Calculated properties

According to LAK on r2SCAN geometries, an O atom (bonded to 3 Ga; 3.03 Å from the defect) at an O vacancy (charge 0; the missing O was bonded to 1 In and 2 Ga; nearest metals Ga at 1.5 Å, Ga at 1.7 Å, In at 2.2 Å, Ga at 3.5 Å and Ga at 3.6 Å) in a-InGaO (In:Ga = 1:5) (remark: such values missed their lab check; a learned potential made the glass) has a C_Q(¹⁷O) of 4.90 MHz.
According to HSE06 on r2SCAN+rVV10 geometries, Pca2₁ Hf0.5Zr0.5O2 with Sc on 12.5% and W on 6.25% of the cation sites (no applied stress, Hf13Zr13Sc4W2O64 quasirandom supercell (one configuration), homogeneous reversal via polar-spacer layer interchange) (remark: another path to the same state is lower) has a theoretical band gap (at the transition state) of 4.17 eV.
According to ωB97X-D3(BJ), the gas-phase oxygen transfer Ru(cymene) + N2O → RuO(cymene) + N2 (cymene: p-cymene) has a new Ru–O bond length in the first product of 1.71 angstrom, a Mayer bond index for the Ru-O bond formed in the first product of 1.81 and a q_Ru (Hirshfeld, product 1) of 0.34 e.
At the DFT (r2SCAN) level, Zn2SnO4 (P4122) with 6.25% of the Zn sites occupied by Si (1.5×10²¹ cm⁻³) (periodic array of neutral dopants, site beside 4 O, at the undoped r2SCAN lattice, a competing form, moved to the site beside 6 O, site symmetry 2) (remark: not checked against measurements) shows a ΔE relative to the preferred form with site symmetry 2 of 0.09 eV, a mean bond distance between the silicon atom and its first neighbours of 1.836 angstrom, a length of the shortest bond to silicon of 1.797 angstrom, a longest Si nearest-neighbor bond length of 1.887 angstrom and a displacement Δr of Si relative to the host lattice site of 0.08 angstrom.
According to HSE06+rVV10 on r2SCAN+rVV10 geometries, one Pb atom on free-standing monolayer h-BN with a four-atom hole (one N and its three neighbours) whose 6 rim atoms are replaced by O (remark: the same calculation in r2SCAN+rVV10 missed its lab check) has an adsorption energy at the most stable site, relative to the isolated atom (positive = bound) of 0.53 eV, a saddle-point energy for permeation relative to the free atom of 0.64 eV, a ΔE_min (ref. adatom on pristine sheet) of -0.02 eV and a ΔETS for passing through the sheet (ref. adatom on pristine sheet) of 1.15 eV.
According to r2SCAN+rVV10//rev-vdW-DF2, the rearrangement cyclo[CH(CH3)CH2N(CH3)2SiO]* → SiOCH(CH2N(CH3)2)(CH3)* on Ni (111) (remark: the same calculation in rev-vdW-DF2 missed its lab check; the surface itself rearranges; further bonds break past the saddle) has an ETS − EIS, with the adsorbed reactant as initial state of 2.61 eV.
At the rev-vdW-DF2 with HSE06 band edges level, Hf substituting for Zn (Hf_Zn) in zincblende ZnS (chemical potentials referenced to the elemental phases) (remark: not checked against measurements) shows a formation energy ΔEf with the Fermi level at the center of the bandgap of 0.22 eV and a thermodynamically stable charge state at EF = E_VBM + Eg/2 of 2 e.
According to r2SCAN on HSE06 geometries, F substituting for C paired with Ga substituting for Si (F_C–Ga_Si) in 4H-SiC (4H polytype, charge +1, spin 1/2, on the hexagonal site of Si and the quasi-cubic site of C, about C1 symmetry, nucleus: Si with 4 C at 1.88 to 1.89 Å, 2.91 Å from the atom with the most spin) (remark: this charge is never the stable one; the isotropic part lacks core polarization) has an isotropic ²⁹Si hyperfine parameter A_iso of -33.7 MHz and a ²⁹Si anisotropic HFCC A_aniso (A∥ = A_iso + 2A_aniso) of -2.17 MHz.
According to LC-ωPBE-D3(BJ)/SMD//B3LYP-D4, the aqueous oxidation of the Si-H bond of Si-H on the dimer of a nine-atom cage cut from Si(100) and capped with H (a cluster model of silicon) by peracetic acid (3 additional explicit water molecules, 1 M etchant, single-step oxidation) (remark: this method missed its lab check; the change with temperature is unreliable) has a log10(k_Eyring/s⁻¹) per bond at 80 °C with 1 mol/L etchant of -11.4.
At the r2SCAN with a full core hole level, an O atom (of a hydroxyl; neighbours Zn at 2.05 Å (which has 4 O), Zn at 2.05 Å (4 O), Ga at 2.19 Å (5 O); H at 0.977 Å; 0.98 Å from the defect) at interstitial H (charge +1; as a hydroxyl; nearest metals Zn at 2.4 Å, Zn at 2.4 Å, Zn at 2.5 Å, Ga at 2.6 Å and Ga at 2.7 Å) in a-GaZnO (Ga:Zn = 1:1) (broadened by 1 eV, energy scale aligned to the experimental peak of ZnO) (remark: such values missed their lab check; a learned potential made the glass; includes a lasting rearrangement of the glass) shows an oxygen K-edge photoabsorption onset (defined by σ reaching 0.25 Mb) of 533.99 eV, an O K-edge XAS centroid (528–548 eV) of 539.14 eV and an E_peak of the O K-edge absorption (single peak) of 537.2 eV.
At the rev-vdW-DF2 level, an antiparallel bilayer of GaSe-type AlS on GaS sliding from AbbA BaaB to AbbA CbbC stacking (bottom-up stacking notation, uppercase anions, strained into a commensurate 1×1 cell) (remark: not checked against measurements; this method probably binds layers somewhat too strongly) shows an interlayer binding energy (in AbbA BaaB stacking) of 16.16 meV/Å², a sliding energy barrier per cell from AbbA BaaB stacking of 12.84 meV per unit cell, a sliding barrier per area (out of AbbA BaaB stacking) of 1.154 meV/Å² and an interlayer sliding barrier from the AbbA CbbC stacking of 12.00 meV per unit cell.
At the RPBE on rescaled rev-vdW-DF2 geometries level, a substitutional Sc atom in the topmost atomic layer of the stepped Rh(211) surface (remark: the same calculation in rev-vdW-DF2 missed its lab check on pure metals) shows a substitution energy of Sc for Rh relative to bulk Sc and bulk Rh of -2.51 eV and a segregation energy ΔE_seg referenced to a like site 4.5 Å beneath the surface (negative values favour this site) of -0.73 eV.